r2SCAN with HSE06 band edges gives an Al-on-Ca antisite defect in Ca3AlN3 (space group P21/c, no. 14) (site 4e at 0.35 0.72 0.8, in the growth that favours it most) (remark: further charges may be stable) a ΔEf(q = +1) with the Fermi energy at the VBM of -0.45 eV and a ΔEf(q = -1) with the Fermi energy at the VBM of 5.72 eV. r²SCAN gives a Hf-on-Al substitution next to a Si-on-Al substitution in theta-Al2O3 an association energy ((Hf_Al–Si_Al)[+2] formed from Hf_Al[+1] + Si_Al[+1], isolated defects minus complex) of -0.42 eV, an association energy ((Hf_Al–Si_Al)[0] formed from Hf_Al[-1] + Si_Al[+1], isolated defects minus complex) of 1.29 eV, an association energy ((Hf_Al–Si_Al)[-1] formed from Hf_Al[-1] + Si_Al[0], isolated defects minus complex) of 1.45 eV and an association energy ((Hf_Al–Si_Al)[-2] formed from Hf_Al[-1] + Si_Al[-1], isolated defects minus complex) of 1.32 eV. DD-RSH-CAM predicts that a Si-on-Al substitution in ordered In0.5Al0.5N (space group I-42d, no. 122) has a transition level ε(0/+1) measured from the VBM of 2.88 eV and a transition level ε(0/+1) measured down from the CBM of 0.03 eV. r2SCAN+U gives the (01-12) surface of MnSiF6 (space group R-3) (ending in F over 2 F, from the bulk band edges) a valence band maximum below the vacuum level of 8.44 eV.